DFT results

Compound; Case; Method; Remark; Bader charge of the Al atom [e]; Total ligand charge by Bader partitioning [e]; Distance the Al atom is displaced outwards [Å]; Bond length from the Al atom to its nearest bonded surface atom [Å]; Remaining back-bond count of the Al atom to the surface
α-AlF3(01-12) with one extra AlF3 formula unit; added Al atom (originally bonded to 5 F) carrying 3 HCOO (the surface has 3 F fewer), 1.92 nm² supercell; r²SCAN+rVV10; a state may be metastable; 2.63; -2.55; 0.68; 1.81; 2